| Crystal | Symmetry | Case | Method | Remark | Result |
|---|---|---|---|---|---|
| tetragonal HfZr2Pt4Bi4 | I-42m, #121 | [100]–[001] shear strain: +2.25% | DFT-PBEsol | - | energy relative to the unstrained cell 1.723 meV/atom; shear stress 1.019 GPa |
| L10 NiFe | - | +1.5% axial strain in the [110] direction | DFT-PBEsol | - | lowest optical phonon at the zone centre (negative if imaginary) 207.7 cm⁻¹ |
| Ta4SiC2P | P-6m2 | - | PET-OMat-S (machine-learned potential) | - | volume 14 Å³ per atom |
| cubic BaBiN3 | Pm-3m, #221 | in the BaBiO3 lattice | DFT-r2SCAN | - | density of states within about 0.2 eV of the Fermi level 1.100 states/eV per atom; shear modulus (Hill average) 36.43 GPa; Young's modulus (Hill average) 97.46 GPa; elastic constant C11 221.2 GPa; elastic constant C12 39.60 GPa; elastic constant C44 17.60 GPa |
| HfCrRuAl | F-43m | +2.4% biaxial strain in the (111) plane | WC | - | largest spin moment on one atom 2.808 μB |
| orthorhombic Rb2Cu2STe | Amm2, #38 | - | PBEsol+D3(BJ) | - | mean electron effective mass 0.37 electron masses |
| BeCd2SSe2 | Imm2 | on the lattice of BeZn2SSe2 | DFT-PBEsol | - | calculated band gap 1.5 eV |
| monoclinic UCu2P2O10 | C2/m, #12 | (010) plane strained biaxially by +2% | HSE03 | - | calculated smallest direct gap 3.573 eV; largest spin moment on one atom 0.785 μB |
| monoclinic Ga3BN2As2 | Pm, #6 | - | DFT-r2SCAN | doubtful: it includes the strain energy of another functional's geometry | formation energy -0.1 eV per atom |
| tetragonal Mn3FeAl4 | P4/mmm, #123 | -3% axial strain in the [001] direction | DFT-PBEsol | - | volume 12 Å³ per atom |
| tetragonal UIr2Ge2 | I4/mmm, #139 | (001) plane strained biaxially by +2% | optB86b-vdW | not the ground state | calculated band gap 0.0 eV |
| rhombohedral NaLiSnTeO6 | R3, #146 | - | DFT-r2SCAN | doubtful | hole mass (harmonic mean over directions) 5.867 m_e |
| GeSiC | Ima2 | - | DFT (LDA) | - | density of states within about 0.2 eV of the Fermi level 0.396 states/eV per atom |
| HfZrTi2Se8 | - | two-dimensional crystal, uniaxially strained in-plane by +0.5%, normal to a shortest lattice vector | GW (G₀W₀@r²SCAN) | - | calculated smallest direct gap 1.013 eV |
| tetragonal Cu2HgSnS4 | I-42m, #121 | (001) plane strained biaxially by -2% | DFT-r2SCAN | - | strain normal to the (001) plane 2.668 % |
| trigonal RhSeBr | P3m1, #156 | - | rev-vdW-DF2 | - | bulk modulus 36 GPa |